DFT results

## BaAgIn2 in R-3m, No. 166
r²SCAN results
volume: 31.1 Å³ per atom

## SrRhIr in Imma, No. 74
r²SCAN results
energy of formation: -0.31 eV per atom